First-principles data

ferroelectric orthorhombic HfO2, defect pair of Ta on the Hf site and N on the O site, charge +1, spin 1/2, on the O site with 3 Hf at a mean 2.10 Å, about C1 symmetry, nucleus: Ta with 1 N at 2.00 Å and 6 O at 2.02 to 2.15 Å, part of the defect, 2.0 Å from the atom with the most spin by HSE (remark: transition-metal guests' couplings missed their lab check; the electron may be partly the host's own; the isotropic part lacks core polarization; in a test radical the isotropic part was over 25% off the all-electron value) => ¹⁸¹Ta anisotropic hyperfine parameter b (A∥ = a + 2b) 2.36 MHz